Computed values

tetragonal Ba$_2$Mg$_4$GeSi$_3$ (P$\bar{4}$m2) by r2SCAN meta-GGA => field gradient Vzz (Ba) 3.43 ×10²¹ V/m², field gradient's asymmetry (Ba) 0.09, quadrupole coupling size (Ba) 19.6 MHz, highest NQR line (Ba) 9.81 MHz, field gradient Vzz (Ge) -19.7 ×10²¹ V/m², field gradient's asymmetry (Ge) 0.00
monoclinic Ti$_2$NbS$_6$ (C2/m) by r2SCAN+rVV10 => field gradient Vzz (Ti) -2.50 ×10²¹ V/m², field gradient's asymmetry (Ti) 0.16, quadrupole coupling size (Ti) 14.9 MHz, highest NQR line (Ti) 3.19 MHz, field gradient Vzz (Nb) -5.67 ×10²¹ V/m², field gradient's asymmetry (Nb) 0.28